- tetragonal Sr₂CrTaO₆ (#127): LDA+U (remark: not the ground state; doubtful: it includes the strain energy of another functional's geometry) configurational energy (I4/m ordering taken as zero) 35.32 meV per atom
- tetragonal K₂LiScBr₆ (#124): HSE06 hybrid DFT (remark: doubtful: it includes the strain energy of another functional's geometry) configurational energy (I4/m ordering taken as zero) 38.54 meV per atom